First-principles data

Compound; Symmetry; Case; Functional; Result; measured
ordered Ga0.5Al0.5Sb; P-4m2, no. 115; pressure: 6 GPa; PBEsol; "unit cell dimension a 4.215 Å; unit-cell parameter c 5.947 Å; calculated density 5.346 g/cc; mean NN distance 2.576 Å; d_min(Ga–first shell) 2.573 Å; maximum first-shell Ga–neighbour separation r_max 2.573 Å"; -
Pt; Fm-3m; at 3 GPa; PBEsol; "unit cell dimension a 3.905 Å; calculated density 21.76 g/cc; mean NN distance 2.761 Å; d_min(Pt–first shell) 2.761 Å; maximum first-shell Pt–neighbour separation r_max 2.761 Å; dilatation ΔV/V -1.010 %"; "Pt (cubic, Fm-3m) at ambient pressure: a = 3.92 Å; Pt (native platinum, Fm-3m) at ambient pressure: density = 21.5 g/cm³"